Computed values

crystal, case, theory, remark, "adsorption energy, with more negative values meaning stronger binding [eV]", ΔE_ads relative to the clean surface (positive = weaker adsorption) [eV]
RuCp2 adsorbed on Al-terminated RuAl(100) precovered with 2.5 (Cp) per nm², 1.61 nm² cell, rev-vdW-DF2, this method missed its lab check on clean surfaces, -0.64, -0.10